Calculated properties

Formula  Symmetry  Method  Result
Hf3SiO8  P-43m  DD-RSH-CAM with spin-orbit coupling  offset of the lowest direct gap above the band gap calculated with DD-RSH-CAM 0.03 eV
orthorhombic KPd5Sb3  Cmcm, no. 63  r²SCAN  V/N 21 Å³ per atom
trigonal Sc2IrO6  P321, no. 150  r²SCAN  V/N 12 Å³ per atom
Ti2CoRh  P4/mmm  r²SCAN  ΔE_f -0.6 eV atom⁻¹
Ba4ZrN4  P-1  r²SCAN  ΔE_f -1.0 eV atom⁻¹
orthorhombic ordered Mg0.75Hg0.25O  Pmn21, no. 31  HSE  calculated min. direct gap 2.66 eV
monoclinic Ba16TiSn7O32  C2/m, no. 12  r2SCANh  calculated energy gap including spin-orbit interaction 4.53 eV; density ρ 6.58 g/cc; E_compound − E_competing phases 3 meV atom⁻¹
YAuSn  P63mc  r2SCAN+rVV10  ΔE_f -0.9 eV atom⁻¹
La3Al  Pm-3m  r²SCAN  magnetization M 0.0 μ_B/atom
tetragonal Ti4TaC4  I4/m, no. 87  r²SCAN  density ρ 6.78 g/cc; E_compound − E_competing phases 55 meV atom⁻¹; cohesion energy 7.25 eV atom⁻¹; density of states at the Fermi level 0.43 per eV per atom
tetragonal ordered Ge0.5Si0.5O2  I-4, no. 82  r²SCAN  incompressibility 28 GPa
orthorhombic CaPdIn4  Cmcm, no. 63  r2SCAN+rVV10  incompressibility 65 GPa